compound; symmetry; case; method; remark; heat of formation [eV atom⁻¹]; experimental value
hexagonal YPtPdIn; P6₃mc; -; PBEsol; -; -0.9; -
Fe5Co6In; Immm; -; PBEsol; -; 0.0; -
TiRuFeAl; F-43m; -; PET-OMat-S (machine-learned potential); -; -0.6; -
1T-NiTe2; P-3m1; -; r²SCAN+rVV10; -; -0.2; formation enthalpy -21 kcal/mol (298 K)
tetragonal Sc₅Cu₄Al; P4/mmm; -; SG4; -; -0.3; -
Zr2Ru3PtSi2Ge; Amm2; -; PET-OMat-S (machine-learned potential); -; -0.7; -
cubic Y₃ScIn₄; Im-3m; -; HSE06; doubtful: it includes the strain energy of another functional's geometry; -0.5; -
tetradymite-type Bi₂SeTe₂; -; -; r²SCAN; doubtful: it includes the strain energy of another functional's geometry; -0.3; formation enthalpy -112 kJ/mol, or -0.232 eV/atom
tetradymite (Bi₂Te₂S); R-3m; -; RPA@r²SCAN; -; -0.3; -
orthorhombic Hf₂ZrCrN₄; Pmmm; -; PET-OMat-S (machine-learned potential); -; -1.4; -
tetragonal CaFeC; P4/nmm; -; PBEsol; -; -0.2; -
CdFeC2O6; R-3; spins ferromagnetic; r²SCAN; -; -1.5; -